Computed values

alpha-quartz silicon(IV) oxide (P3$_2$21), iridium substitutional on silicon, charge +2, spin 1/2, about C2 symmetry, nucleus: Si with 4 O at 1.58 to 1.74 Å, 3.2 Å from the atom with the most spin, mean of 2 alike by hybrid DFT (HSE06) (remark: the isotropic part lacks core polarization) → ²⁹Si principal hyperfine coupling constant (smallest in magnitude) -1.92 MHz, intermediate-magnitude principal value of the ²⁹Si hyperfine tensor -2.11 MHz, ²⁹Si A-tensor eigenvalue of greatest magnitude -4.80 MHz
Sr + Ba system (two neutral atoms in free space), lowest electronic state found, relative to the separated-atom limit by scalar-relativistic MP2 (remark: not checked against measurements) → V(r = 3.25 Å) 1.417 eV, V(r = 3.5 Å) 0.796 eV
bare Co(0001), O atom (in OH; bonded to H, and to 3 Co of the surface) of reacted MeSO3H (split into CH3O2S (on Co) and OH (on Co)), coverage 1.19 per nm² by RPBE ΔSCF on r2SCAN+rVV10 geometries (remark: not checked against measurements; other products may be lower) → core-level O 1s binding-energy shift (relative to O bonded to H and S in gaseous MeSO3H, after adding the adsorbate-free surface's work function) -3.72 eV
Ni(CO)$_4$ on the Ni/Si-terminated NiSi(111) surface at an initial Si adatom coverage of 2.6 nm⁻², slab cell with a surface area of 1.16 nm² by rev-vdW-DF2 → net atoms-in-molecules (AIM) charge of the adsorbate -0.06 e, work function shift upon adsorption -0.06 eV, ω$_{max}$ of the adsorbate (harmonic) 2097 cm⁻¹
4H-SiC (P63mc), Fe on Si's site, 4H polytype, hexagonal (h) Si site, charge +1, 1 unpaired electron, no free-carrier scattering, 1e20 defects/cm³, averaged over directions by HSE06 (partly with r2SCAN force constants) + T-matrix and Boltzmann transport (remark: the same calculation in r2SCAN missed its lab check on dopants that give free carriers; the defect's scattering is probably a little low; leaves out scattering by the defect's spin or reorientation; from a small supercell, whose images affect the defect strongly) → lattice thermal conductivity κ$_L$ at 200 K 409 W m-1 K-1, lattice thermal conductivity κ$_L$ at 400 K 165 W m-1 K-1, lattice thermal conductivity κ$_L$ at 600 K 110 W m-1 K-1
aqueous-phase oxidation of Si(SiH$_3$)(OH)$_2$-SiH$_3$ (a model cluster for silicon) by HO$_2$⁻ at the Si-Si bond, 3 more waters included explicitly, 1 mol dm⁻³ etchant, oxidation proceeds stepwise by ωB97M-V/SMD//B3LYP-D4 (remark: this method missed its lab check) → gas-phase electronic contribution to ΔG‡ at 25 °C 33.7 kJ/mol, implicit solvation contribution to the free energy barrier at 25 °C -11.6 kJ/mol, ZPE correction to the activation free energy at 25 °C 0.9 kJ/mol, thermal enthalpy contribution to ΔG‡ at 25 °C -2.1 kJ/mol, −TΔ‡S (25 °C) 6.3 kJ/mol
gaseous RhHCl, name: chlorohydridorhodium by binary-encounter-Bethe (BEB) theory on Hartree-Fock orbitals with an ωB97M-V threshold (remark: not checked against measurements; Hartree-Fock's electronic state may differ from DFT's) → total electron impact ionisation cross-section at 10 eV 0.0756 Å², total electron impact ionisation cross-section at 12 eV 0.565 Å², total electron impact ionisation cross-section at 15 eV 1.80 Å², total electron impact ionisation cross-section at 20 eV 4.03 Å², total electron impact ionisation cross-section at 30 eV 6.77 Å², total electron impact ionisation cross-section at 50 eV 8.88 Å²
a 5-layer stack of MoS2 in AbA BcB CaC AcA BaB stacking, sites lettered from the bottom, anions in capitals by rev-vdW-DF2 with spin-orbit coupling (remark: not checked against measurements) → VBM at Γ relative to the vacuum level above -5.490 eV, projected weight of the highest-energy valence band state on layer 1 from the bottom 3 %, projected weight of the highest-energy valence band state on layer 2 from the bottom 19 %, projected weight of the highest-energy valence band state on layer 3 from the bottom 40 %, projected weight of the highest-energy valence band state on layer 4 from the bottom 31 %, projected weight of the highest-energy valence band state on layer 5 from the bottom 7 %
am-InGaZnO$_4$, O atom (bonded to 2 Ga and 1 Zn; 2.65 Å from the defect) at an O vacancy holding one H (charge +1; as H on metal; the missing O was bonded to 1 In, 2 Ga and 1 Zn; nearest metals Zn at 2.0 Å, Ga at 2.2 Å, In at 2.3 Å, Zn at 3.3 Å and Ga at 3.4 Å) by HSE06 on r2SCAN geometries (remark: such values missed their lab check; a learned potential made the glass; includes a lasting rearrangement of the glass) → ¹⁷O quadrupolar coupling constant C_Q 4.50 MHz
gas-phase dissociative ionization e⁻ + InMe2(PH3) → InMe2 + PH3⁺ + 2 e⁻ by r2SCAN-D4//ωB97X-D3(BJ) (remark: not checked against measurements) → thermochemical reaction threshold ΔE(0 K) 9.95 eV
single Ge adatom on clean TiN(100) by transition-state theory on RPBE with r2SCAN+rVV10's prefactor (remark: the same calculation in r2SCAN+rVV10 missed its lab check on barriers; the program warned about an electronic state) → rate constant k$_{hop}$(25 °C) per path, easiest direction 3.6 s⁻¹, rate constant k$_{hop}$(100 °C) per path, easiest direction 820 s⁻¹, rate constant k$_{hop}$(250 °C) per path, easiest direction 400000 s⁻¹, rate constant k$_{hop}$(400 °C) per path, easiest direction 1.3e+07 s⁻¹
thermal ALD of Ir on Ir(111) from IrCl(CO)3, then B2H6, doses: 10 Pa for 2 s then 100 Pa for 10 s, with 5 s purges by a mean-field microkinetic model on optB88-vdW//rev-vdW-DF2 (worse than guessing on published processes) (remark: this model missed its lab check; the model has no sink for the precursor's carbon, so any that stays limits growth; saturation is unsure, as dense layers rebuild the surface; self-limited growth) → net Ir deposition per ALD cycle at 100 °C 2.2 atoms/nm²
Al3 N4 Y1 (Cm), boron substitutional on aluminum, ordered compound, not a random alloy, Wyckoff site 2a, 4 × N at d$_{avg}$ = 1.92 Å, Δμ$_i$ = 0 for every element i (relative to the pure element) by rev-vdW-DF2 with HSE06 band edges (remark: not checked against measurements) → formation energy with the Fermi level at midgap 1.82 eV, most stable charge state with the Fermi level at midgap 0.00 e
amorphous HfO$_2$ surface bearing 6.7 OH groups per nm², reaction O-H* + MoCl5 → O-MoCl4* + HCl at a full inhibitor layer of ethanol (bound by EtOH + OH* → C2H5O* + H2O; 5.9 per nm²), less one molecule per cell,, in-plane cell area 1.19 nm², pressure of the gas 10 Pa by transition-state theory on optB88-vdW//r2SCAN+rVV10 (remark: not checked against measurements; from a constrained structure, not a true saddle; its electronic state is in doubt; one patch of a glass that a learned potential made; with estimated vibrations) → Arrhenius activation energy at 400 °C, relative to the adsorbed state 0.38 eV, common logarithm of the forward reaction rate coefficient (per second, from the adsorbed state) at 400 °C 7.8
cyclo[CH(SiI2)CHCHCHCH] adsorbed on Si-terminated C49-TiSi2(021) (axes a < c < b) by r2SCAN+rVV10//rev-vdW-DF2 (remark: the same calculation in rev-vdW-DF2 missed its lab check; some starts fell apart, so it may be short-lived) → formation energy w.r.t. HI(g) + SiH$_4$(g) + CH$_4$(g) + H$_2$(g) 3.66 eV
gaseous RuHF3, name: trifluorohydridoruthenium by ωB97X-D3(BJ) (remark: a ground state's spin is unsure) → E$_{ZPE}$ 0.401 eV, lowest normal-mode frequency (harmonic) 176 cm⁻¹, highest harmonic vibrational frequency 2356 cm⁻¹